According to r2SCAN+rVV10, lone magnesium atom on a free-standing one-layer 1H-WSe2 membrane with a small pore of two neighbouring missing Se columns (as adsorbed) has a Bader charge of Mg of 1.54 e, a Hirshfeld moment of Mg of 0.00 μB, a net spin moment of 0.0 μB, a shortest Mg-Se distance of 2.65 Å and a shortest Mg-W distance of 2.73 Å.
At the r2SCAN+rVV10 level, one Mg atom on free-standing monolayer 1H-MoSe2 with O in place of one Se of the upper face (where it lands from below) shows a Bader charge of Mg of 0.73 e, a Hirshfeld moment of Mg of 0.00 μB, a net spin moment of 0.0 μB and a shortest Mg-Se distance of 2.86 Å.
According to r2SCAN, Mg diffusing interstitially in tantalum hemicarbide (space group P-3m1, #164) has a Bader charge of Mg (at the transition state) of 1.34 e, a magnetic moment of Mg (at the transition state) of 0 μB, a relaxation volume (at the transition state) of 19.0 Å³, a shortest Mg-Ta distance (at the transition state) of 2.22 Å and a shortest Mg-C distance (at the transition state) of 2.23 Å.